| Formula | Case | Functional | Remark | Result |
|---|---|---|---|---|
| decomposition Al(CH3)2Cl2* → Al(CH3)2Cl* + Cl* over Al-terminated γ-TiAl(110) | - | harmonic transition-state theory on r²SCAN+rVV10//rev-vdW-DF2 | the same calculation in rev-vdW-DF2 missed its lab check on barriers; no saddle was found on the path; the slab's lower magnetic state isn't used | log10 of the forward rate constant in s⁻¹ at 200 °C 7.8; log10 of the forward rate constant in s⁻¹ at 300 °C 8.5; log10 of the forward rate constant in s⁻¹ at 400 °C 9.0; base-10 logarithm of the per-site reverse rate constant in s⁻¹ at 300 °C and unit coverages 8.1 |
| the reaction cyclo[C(CH(CH3)2)CHCHC(CH3)(O)CHCH]* → cyclo[C(CH(CH3)2)CHCC(CH3)(O)CHCH]* + H* on Ru(10-15) | - | harmonic transition-state theory on RPBE//rev-vdW-DF2 | - | log10 of the forward rate constant in s⁻¹ at 200 °C 2.8; log10 of the forward rate constant in s⁻¹ at 300 °C 4.5; log10 of the forward rate constant in s⁻¹ at 400 °C 5.6; base-10 logarithm of the per-site reverse rate constant in s⁻¹ at 300 °C and unit coverages 6.1 |
| the reaction C2H6* → 2 CH3* on Si/Ti-terminated Ti5Si3(0001) | - | harmonic transition-state theory on optB88-vdW//rev-vdW-DF2 | the same calculation in rev-vdW-DF2 missed its lab check on barriers; the program warned about an electronic state | log10 of the forward rate constant in s⁻¹ at 200 °C -4.1; log10 of the forward rate constant in s⁻¹ at 300 °C -1.2; log10 of the forward rate constant in s⁻¹ at 400 °C 0.9; base-10 logarithm of the per-site reverse rate constant in s⁻¹ at 300 °C and unit coverages -15.8; log10 γ at 300 °C, γ = reaction probability per gas-surface collision -13.0 |
| reaction Ir(CH2CHCCH2)(Cp)* → Ir(Cp)* + CH2CHCCH2* on Ir(111) | - | harmonic transition-state theory on optB88-vdW//rev-vdW-DF2 | the same calculation in rev-vdW-DF2 missed its lab check on barriers | log10 of the forward rate constant in s⁻¹ at 200 °C 11.6; log10 of the forward rate constant in s⁻¹ at 300 °C 11.8; log10 of the forward rate constant in s⁻¹ at 400 °C 12.0; base-10 logarithm of the per-site reverse rate constant in s⁻¹ at 300 °C and unit coverages 8.7 |
| Mo(OH)Cl* → Mo(OH)* + Cl* on the Mo/N-terminated β-Mo2N(001) surface | - | harmonic transition-state theory on rev-vdW-DF2 | this method missed its lab check on barriers | log10 of the forward rate constant in s⁻¹ at 200 °C 6.0; log10 of the forward rate constant in s⁻¹ at 300 °C 7.4; log10 of the forward rate constant in s⁻¹ at 400 °C 8.4; base-10 logarithm of the per-site reverse rate constant in s⁻¹ at 300 °C and unit coverages 9.3 |
| surface decomposition of CH3O* to HCHO* + H* on the Si termination of CoSi2(111) | - | harmonic transition-state theory on r²SCAN+rVV10//rev-vdW-DF2 | the same calculation in rev-vdW-DF2 missed its lab check on barriers | log10 of the forward rate constant in s⁻¹ at 200 °C 2.1; log10 of the forward rate constant in s⁻¹ at 300 °C 3.8; log10 of the forward rate constant in s⁻¹ at 400 °C 4.9; base-10 logarithm of the per-site reverse rate constant in s⁻¹ at 300 °C and unit coverages 7.0 |
| dissociation of adsorbed AlH2(N(CH3)3) into adsorbed AlH(N(CH3)3) and an adsorbed H atom on the Al/Ni-terminated (110) surface of NiAl | - | harmonic transition-state theory on RPBE//rev-vdW-DF2 | - | log10 of the forward rate constant in s⁻¹ at 200 °C 11.9; log10 of the forward rate constant in s⁻¹ at 300 °C 12.2; log10 of the forward rate constant in s⁻¹ at 400 °C 12.3; base-10 logarithm of the per-site reverse rate constant in s⁻¹ at 300 °C and unit coverages 11.5 |
| reaction Ni(tmeda)Cl2* → Ni(CH3N(CH2)CH2CH2N(CH3)CH3)Cl2* + H* on Ni/Si-terminated NiSi(111) precovered with 2.6 Si per nm² | 1.54 nm² cell, tmeda: tetramethylethylenediamine | harmonic transition-state theory on r²SCAN+rVV10//rev-vdW-DF2 | the same calculation in rev-vdW-DF2 missed its lab check on clean surfaces' barriers; an adsorbed state may be short-lived; may be too fast, as any rise to the separated fragments isn't counted; may be bound too weakly, as this method favours another spin | log10 of the forward rate constant in s⁻¹ at 200 °C -8.3; log10 of the forward rate constant in s⁻¹ at 300 °C -4.4; log10 of the forward rate constant in s⁻¹ at 400 °C -1.7 |
| the reaction CH3C(CH3)NC(CH3)N* → CH3C(CH3)N* + CH3CN* on Co/Si-terminated CoSi(100) | - | harmonic transition-state theory on r²SCAN+rVV10//rev-vdW-DF2 | the same calculation in rev-vdW-DF2 missed its lab check on barriers; the energy of spin polarization is rev-vdW-DF2's; the slab's lower magnetic state isn't used | log10 of the forward rate constant in s⁻¹ at 200 °C 6.4; log10 of the forward rate constant in s⁻¹ at 300 °C 7.5; log10 of the forward rate constant in s⁻¹ at 400 °C 8.3 |
| the reaction Al(C2H5)2(Cp)* → Al(C2H5)2* + (Cp)* on Al/Co-terminated CoAl(110) | - | harmonic transition-state theory on r²SCAN+rVV10//rev-vdW-DF2 | the same calculation in rev-vdW-DF2 missed its lab check on barriers; the program warned about an electronic state; no saddle was found on the path; the slab's lower magnetic state isn't used | log10 of the forward rate constant in s⁻¹ at 200 °C 7.1; log10 of the forward rate constant in s⁻¹ at 300 °C 8.6; log10 of the forward rate constant in s⁻¹ at 400 °C 9.6; base-10 logarithm of the per-site reverse rate constant in s⁻¹ at 300 °C and unit coverages 10.2; log10 γ at 300 °C, γ = reaction probability per gas-surface collision 0.0 |
| CH3CHCH2(ads) → CH3CHCH(ads) + H(ads) on hexagonal MoSi2(10-11) (Si termination) | - | harmonic transition-state theory on RPBE//rev-vdW-DF2 | - | log10 of the forward rate constant in s⁻¹ at 200 °C 3.5; log10 of the forward rate constant in s⁻¹ at 300 °C 5.1; log10 of the forward rate constant in s⁻¹ at 400 °C 6.2; base-10 logarithm of the per-site reverse rate constant in s⁻¹ at 300 °C and unit coverages 7.5; log10 γ at 300 °C, γ = reaction probability per gas-surface collision -7.2 |
| the reaction CH3NCH2* → CH3NCH* + H* on Hf/N-terminated HfN(100) | - | harmonic transition-state theory on RPBE//rev-vdW-DF2 | the program warned about an electronic state | log10 of the forward rate constant in s⁻¹ at 200 °C 5.4; log10 of the forward rate constant in s⁻¹ at 300 °C 6.7; log10 of the forward rate constant in s⁻¹ at 400 °C 7.7; base-10 logarithm of the per-site reverse rate constant in s⁻¹ at 300 °C and unit coverages 7.0; log10 γ at 300 °C, γ = reaction probability per gas-surface collision 0.0 |
| the reaction AlH2(N(CH3)2)* → AlH(N(CH3)2)* + H* on Al/Ir-terminated IrAl(110) | - | harmonic transition-state theory on RPBE//rev-vdW-DF2 | a bond is so stretched that an adsorbate may be little more than its pieces | log10 of the forward rate constant in s⁻¹ at 200 °C 12.5; log10 of the forward rate constant in s⁻¹ at 300 °C 12.7; log10 of the forward rate constant in s⁻¹ at 400 °C 12.8; base-10 logarithm of the per-site reverse rate constant in s⁻¹ at 300 °C and unit coverages 10.0 |
| reaction NH2* + O* → NH* + OH* on Si-terminated tetragonal WSi2(112) | - | harmonic transition-state theory on RPBE//rev-vdW-DF2 | the surface itself rearranges | log10 of the forward rate constant in site⁻¹ s⁻¹ at 200 °C and unit coverages 0.2; log10 of the forward rate constant in site⁻¹ s⁻¹ at 300 °C and unit coverages 2.2; log10 of the forward rate constant in site⁻¹ s⁻¹ at 400 °C and unit coverages 3.7 |
| decomposition of surface-bound Al(CH3)2ClF to surface-bound Al(CH3)ClF and CH3 on aluminum-terminated RuAl(100) | - | harmonic transition-state theory on optB88-vdW//rev-vdW-DF2 | the same calculation in rev-vdW-DF2 missed its lab check on barriers | log10 of the forward rate constant in s⁻¹ at 200 °C 5.9; log10 of the forward rate constant in s⁻¹ at 300 °C 6.9; log10 of the forward rate constant in s⁻¹ at 400 °C 7.6; base-10 logarithm of the per-site reverse rate constant in s⁻¹ at 300 °C and unit coverages 6.9 |
| the reaction H2* + F* → HF* + H* on Mo(110) precovered with 8.0 O per nm² | 1.12 nm² cell | harmonic transition-state theory on rev-vdW-DF2 | this method missed its lab check on clean surfaces' barriers | log10 of the forward rate constant in site⁻¹ s⁻¹ at 200 °C and unit coverages 1.7; log10 of the forward rate constant in site⁻¹ s⁻¹ at 300 °C and unit coverages 3.2; log10 of the forward rate constant in site⁻¹ s⁻¹ at 400 °C and unit coverages 4.2; base-10 logarithm of the per-site reverse rate constant in s⁻¹ at 300 °C and unit coverages 9.5 |
| the reaction SiH2N(C(CH3)(NCH3))(CH3)* → Me-amd* + SiH2* on Si-terminated IrSi(011) (axes b < a < c) | Me-amd: N,N'-dimethylacetamidinate | harmonic transition-state theory on rev-vdW-DF2 | this method missed its lab check on barriers | log10 of the forward rate constant in s⁻¹ at 200 °C 7.3; log10 of the forward rate constant in s⁻¹ at 300 °C 8.2; log10 of the forward rate constant in s⁻¹ at 400 °C 8.9; base-10 logarithm of the per-site reverse rate constant in s⁻¹ at 300 °C and unit coverages 7.1 |
| the reaction SiCl4* → SiCl3* + Cl* on Si/Ti-terminated C54-TiSi2(131) (axes a < b < c) | - | harmonic transition-state theory on optB88-vdW//rev-vdW-DF2 | the same calculation in rev-vdW-DF2 missed its lab check on barriers | log10 of the forward rate constant in s⁻¹ at 200 °C 12.3; log10 of the forward rate constant in s⁻¹ at 300 °C 12.5; log10 of the forward rate constant in s⁻¹ at 400 °C 12.6; base-10 logarithm of the per-site reverse rate constant in s⁻¹ at 300 °C and unit coverages -9.9; log10 γ at 300 °C, γ = reaction probability per gas-surface collision 0.0 |
| reaction SiH3N(CH3)2* → SiH2N(CH3)2* + H* on Si-terminated ZrSi2(021) (axes c < a < b) | - | harmonic transition-state theory on optB88-vdW//rev-vdW-DF2 | the same calculation in rev-vdW-DF2 missed its lab check on barriers; DFT didn't follow the whole path | log10 of the forward rate constant in s⁻¹ at 200 °C 10.7; log10 of the forward rate constant in s⁻¹ at 300 °C 11.2; log10 of the forward rate constant in s⁻¹ at 400 °C 11.5; base-10 logarithm of the per-site reverse rate constant in s⁻¹ at 300 °C and unit coverages 1.8; log10 γ at 300 °C, γ = reaction probability per gas-surface collision 0.0 |
| ring opening of adsorbed cyclo[CCCHCHCH] to adsorbed CHCHCHCC on Al-terminated Al3Ta(110) | - | harmonic transition-state theory on r²SCAN+rVV10//rev-vdW-DF2 | the same calculation in rev-vdW-DF2 missed its lab check on barriers | log10 of the forward rate constant in s⁻¹ at 200 °C -2.8; log10 of the forward rate constant in s⁻¹ at 300 °C 0.0; log10 of the forward rate constant in s⁻¹ at 400 °C 2.0; log10 of the reverse rate constant in s⁻¹ at 300 °C 1.3 |
| reaction step from Al(CH3)2* and RhCl3* to Al(CH3)2Cl* and RhCl2* on the Rh(111) facet | - | harmonic transition-state theory on rev-vdW-DF2 | this method missed its lab check on barriers; close to its periodic image, so may depend on the cell's size; only an estimate, as no saddle converged | log10 of the forward rate constant in site⁻¹ s⁻¹ at 200 °C and unit coverages 11.4; log10 of the forward rate constant in site⁻¹ s⁻¹ at 300 °C and unit coverages 11.5; log10 of the forward rate constant in site⁻¹ s⁻¹ at 400 °C and unit coverages 11.5; base-10 logarithm of the per-site reverse rate constant in s⁻¹ at 300 °C and unit coverages 12.2 |
| decomposition of surface-bound Si3H8 to surface-bound SiH3SiH2 and SiH3 on silicon-terminated NbSi2(10-12) | - | harmonic transition-state theory on rev-vdW-DF2 | this method missed its lab check on barriers; it probably has a faster way to split; no saddle was found on the path | log10 of the forward rate constant in s⁻¹ at 200 °C 13.0; log10 of the forward rate constant in s⁻¹ at 300 °C 13.1; log10 of the forward rate constant in s⁻¹ at 400 °C 13.1; base-10 logarithm of the per-site reverse rate constant in s⁻¹ at 300 °C and unit coverages 5.1; log10 γ at 300 °C, γ = reaction probability per gas-surface collision 0.0 |
| the reaction CH3C(O)CHC(CH2)O* + O* → CH2C(O)CHC(CH2)O* + OH* on Pt(111) | - | harmonic transition-state theory on rev-vdW-DF2 | this method missed its lab check on barriers; the barrier may be too low, as DFT didn't follow the whole path | log10 of the forward rate constant in site⁻¹ s⁻¹ at 200 °C and unit coverages 2.8; log10 of the forward rate constant in site⁻¹ s⁻¹ at 300 °C and unit coverages 4.4; log10 of the forward rate constant in site⁻¹ s⁻¹ at 400 °C and unit coverages 5.5; base-10 logarithm of the per-site reverse rate constant in s⁻¹ at 300 °C and unit coverages 4.7 |
| reaction Ru(acac)2(CO)2* → Ru(acac)(CO)2* + acac* on Ru/Si-terminated CsCl-type RuSi(110) | acac: acetylacetonate | harmonic transition-state theory on rev-vdW-DF2 | this method missed its lab check on barriers; DFT didn't follow the whole path | log10 of the forward rate constant in s⁻¹ at 200 °C 5.0; log10 of the forward rate constant in s⁻¹ at 300 °C 6.3; log10 of the forward rate constant in s⁻¹ at 400 °C 7.3; base-10 logarithm of the per-site reverse rate constant in s⁻¹ at 300 °C and unit coverages -8.3; log10 γ at 300 °C, γ = reaction probability per gas-surface collision -6.0 |